First-principles data

clean distorted cubic-phase TaN(100), reaction RuCpEt(CO)2 → Ru(C5H5)(CO)2* + Et* (RuCpEt(CO)2 = dicarbonyl(cyclopentadienyl)(ethyl)ruthenium), A = 1.54 nm², P = 10 Pa by transition-state theory on r2SCAN+rVV10 (remark: this method missed its lab check on sticking probabilities; a structure isn't fully relaxed; the ideal slab's distortion is peculiar to this cell) -> kB T² d ln k/dT for the reaction from the adsorbed state at 250 °C 0.56 eV, log10(A / s⁻¹) for the reaction from the adsorbed state at 250 °C 13.2, log10 of the first-order rate constant for reaction of the adsorbed species, in s⁻¹, at 250 °C 7.8, log10 of the rate constant of the reverse reaction in s⁻¹ at 250 °C -4.2, log10 of the reaction probability per impingement at T = 250 °C 0.0
Si(100)-(2×1), with one NH2 and one H on each dimer, and every NH2 on the same side of the row, reaction Si-H* + Ru(tmm)(CO)3 → Si-Ru(CO)3(tmm·H)* (Ru(tmm)(CO)3 = tricarbonyl(trimethylenemethane)ruthenium) at a full inhibitor layer of butanethiol (bound by BuSH + NH2* → C4H9S* + NH3; 3.4 per nm²), 1.18 nm² cell by r2SCAN+rVV10 (remark: an unconfirmed saddle) -> H–C distance between the reacting atoms in the transition state 1.33 Å, Ru–Si distance between the reacting atoms in the transition state 4.96 Å, Si–H distance between the reacting atoms in the transition state 1.87 Å, Ru–C distance between the reacting atoms in the transition state 3.08 Å
clean TiN (100) facet, ZrCl4 adsorbed on a full inhibitor layer of aniline (bound by aniline → C6H6N* + ½ H2; 4.5 per nm²), less one molecule per cell,, slab cell with a surface area of 1.78 nm² by transition-state theory on optB88-vdW//r2SCAN+rVV10 (remark: not checked against measurements; its electronic state is in doubt; with estimated vibrations) -> activation energy for molecular desorption from the Arrhenius equation at 250 °C 1.39 eV, lg(k_des/s⁻¹), molecular desorption, T = 150 °C 1.7, lg(k_des/s⁻¹), molecular desorption, T = 250 °C 4.9, lg(k_des/s⁻¹), molecular desorption, T = 350 °C 7.0
m-HfO₂(1̄11) with surface hydroxyls present as bridging OH (2.3 nm⁻²) and terminal OH (2.3 nm⁻²), reaction O-H* + Ru(dmbd)(CO)3 → O-Ru(CO)3(dmbd·H)* (Ru(dmbd)(CO)3 = tricarbonyl(2,3-dimethylbutadiene)ruthenium), A = 1.31 nm², P = 10 Pa by transition-state theory on r2SCAN+rVV10 (remark: this method missed its lab check on sticking probabilities; a lower path may exist; with estimated vibrations) -> log10(A / s⁻¹) for the reaction from the adsorbed state at 250 °C 11.8, log10 of the first-order rate constant for reaction of the adsorbed species, in s⁻¹, at 250 °C -5.7
a-SiO₂ (4.1 OH/nm²), reaction Mo(CO)6 → Mo(CO)5* + CO at a full inhibitor layer of octylphosphonic acid (bound by OctPO3H2 + OH* → PC8H18O3* + H2O; 4.1 per nm²), A = 1.45 nm², P = 10 Pa by transition-state theory on HSE06-D3(BJ)//r2SCAN+rVV10 (remark: not checked against measurements; from a constrained structure, not a true saddle; one patch of a glass that a learned potential made; the final products' energy is unknown; the slab has a lower form; with estimated vibrations) -> lg(r_net / s⁻¹) per site, competing pathways excluded, T = 150 °C -71.6, lg(r_net / s⁻¹) per site, competing pathways excluded, T = 250 °C -58.0, lg(r_net / s⁻¹) per site, competing pathways excluded, T = 350 °C -48.8
amorphous Si2N2O with 1.7 NH2, 3.4 OH and 3.4 NH per nm², reaction O-H* + Hf(OtBu)4 → O-Hf(OtBu)3* + tBuOH (Hf(OtBu)4 = tetrakis(tert-butoxo)hafnium), 1.18 nm² cell, gas at 10 Pa by transition-state theory on optB88-vdW//r2SCAN+rVV10 (remark: r2SCAN+rVV10 missed its lab check on sticking probabilities; a lower, reacted state exists; crowded by its periodic images; its edge-sharing tetrahedra may be unusually reactive; one patch of a glass that a learned potential made; the slab has a lower form) -> lg(r_net / s⁻¹) per site, competing pathways excluded, T = 150 °C 4.1, lg(r_net / s⁻¹) per site, competing pathways excluded, T = 250 °C 4.0, lg(r_net / s⁻¹) per site, competing pathways excluded, T = 350 °C 3.8, lg(r_net / s⁻¹) per site, competing pathways excluded, T = 450 °C 2.8
wurtzite-type CoO(0001) surface with a bridging OH coverage of 5.7 nm⁻² (model of the native oxide of Co), reaction Ru(tmm)(CO)3 → Ru(tmm)(CO)2* + CO (Ru(tmm)(CO)3 = tricarbonyl(trimethylenemethane)ruthenium) at a full inhibitor layer of ethanol (bound by EtOH + OH* → C2H5O* + H2O; 5.7 per nm²), slab cell with a surface area of 1.40 nm² by HSE06-D3(BJ)//r2SCAN+rVV10 (remark: not checked against measurements; from a constrained structure, not a true saddle; the inhibitors move aside, over an unknown barrier) -> ETS relative to the separated reactants 5.12 eV, Ea from the adsorbed state 5.48 eV, change in transition-state energy on inhibition, inhibited minus uninhibited, most favourable site on each surface 3.93 eV
pristine Ru(0001), reaction [C5H14NSi]* + TiBr4 → Br* + [C5H14NSi]TiBr3* at a full inhibitor layer of (dimethylamino)trimethylsilane (bound by SiMe3(NMe2) → SiC5H14N* + ½ H2; 1.9 per nm²), slab cell with a surface area of 1.57 nm² by rev-vdW-DF2//r2SCAN+rVV10 (remark: not checked against measurements) -> adsorbed-product state energy with respect to the isolated reactants -0.64 eV
pristine Mo(110), inhibitor layer of (dimethylamino)dimethyl(3,3,3-trifluoropropyl)silane (bound by SiMe2(C2H4CF3)(NMe2) → SiC7H15NF3* + ½ H2), slab cell with a surface area of 1.54 nm² by RPBE//r2SCAN+rVV10 (remark: r2SCAN+rVV10 missed its lab check on layers' densities and losses) -> saturation coverage θ_sat (filled until no sites remain or further molecules gain over 1.1 eV less than the first) 2.0 molecules per nm²
bare W(110), reaction AlMe2(OiPr) → AlC4H10O* + CH3* (AlMe2(OiPr) = isopropoxodimethylaluminium) at a full inhibitor layer of aniline (bound by aniline → C6H6N* + ½ H2; 2.7 per nm²), 1.48 nm² cell by r2SCAN+rVV10 (remark: an unconfirmed saddle; the inhibitors move aside, over an unknown barrier) -> Bader charge of the reacting W atom at the transition state 0.22 e, Bader charge of the reacting Al atom at the transition state 2.19 e, Bader charge of the reacting C atom at the transition state -0.65 e
Ru(0001) surface covered by disordered RuO₂ with 3.8 OH/nm² (Ru native-oxide model), pentakis(dimethylamido)tantalum adsorbed, slab cell with a surface area of 1.57 nm² by transition-state theory on rev-vdW-DF2//r2SCAN+rVV10 (remark: not checked against measurements; its electronic state is in doubt; one patch of a glass that a learned potential made) -> activation energy for molecular desorption from the Arrhenius equation at 250 °C 1.88 eV, lg(k_des/s⁻¹), molecular desorption, T = 150 °C -1.1, lg(k_des/s⁻¹), molecular desorption, T = 250 °C 3.2, lg(k_des/s⁻¹), molecular desorption, T = 350 °C 6.1, lg(k_des/s⁻¹), molecular desorption, T = 450 °C 8.2
pristine Cu(100), reaction Ru(tmm)(CO)3 → Ru(tmm)(CO)2* + CO* (Ru(tmm)(CO)3 = tricarbonyl(trimethylenemethane)ruthenium) at a full inhibitor layer of butanethiol (bound by BuSH → C4H9S* + ½ H2; 5.9 per nm²), A = 1.01 nm², P = 10 Pa by transition-state theory on optB88-vdW//r2SCAN+rVV10 (remark: not checked against measurements; a higher saddle may lie on the way; a product has no bond to the surface, and might desorb; a surface atom is drawn up, over an unknown barrier; an unconfirmed saddle; the product can fall back, so it assumes a further step that takes 1 s; with estimated vibrations) -> lg(r_net / s⁻¹) per site, competing pathways excluded, T = 150 °C -33.8, lg(r_net / s⁻¹) per site, competing pathways excluded, T = 250 °C -29.8, lg(r_net / s⁻¹) per site, competing pathways excluded, T = 350 °C -27.1